DFT results

Formula	Case	Theory	Remark	Silicon-chlorine distance in the transition-state geometry, for the bond that forms [angstrom]	Lower-bound estimate of the imaginary harmonic frequency at the transition state [cm-1]
Si<sub>0.5</sub>Ge<sub>0.5</sub>(100)-(2×1), with one Cl on each dimer atom	etch step Cl(g) → Cl (on the site's own Si), with the surface's Ge-Si parted (the first reaction of Cl• near the Si-Si back bond of (*Ge)(*Si)SiCl2; once the site has reacted with 1 Cl2), 1.22 nm² cell	r2SCAN+rVV10	includes the strain of a crowded layer; one random arrangement of the alloy; the etchant has already bound at the start; the saddle may be that of another motion	2.67	153